First-principles data

Calculations on interstitial Na in sodium metaphosphate (space group P1̄) (at the allowed chemical potentials that minimize its formation energy) with r2SCAN with HSE06 band edges (remark: further charges may be stable) yield a ΔH_f (E_F = E_VBM + E_g/2) of 0.75 eV.
With r2SCAN+rVV10 with HSE06 band edges, we obtain for S on the Te site in Ba₃SnTeS₄ (space group Cmcm) (at the allowed chemical potentials that minimize its formation energy) a ΔH_f (E_F = E_VBM + E_g/2) of 0.31 eV.
Calculations on a H interstitial defect in cubic hafnium vanadate (space group Pa3̄) (at the allowed chemical potentials that minimize its formation energy) with r2SCAN with HSE06 band edges yield a ΔH_f (E_F = E_VBM + E_g/2) of -0.31 eV.
With r2SCAN with HSE06 band edges, we obtain for a vacancy on the Ga sublattice in Ba₂GaNbO₆ (space group Fm3̄m) (at the allowed chemical potentials that minimize its formation energy) (remark: further charges may be stable) a ΔH_f (E_F = E_VBM + E_g/2) of 0.91 eV.